Calculated properties

Crystal, Space group, Theory, Volume [Å³ per atom]
cubic Sr2TiRuO6, "Fm-3m, #225", MS-PBEl, 12.3
Nb2VO6, C2/m, r2SCAN, 12.4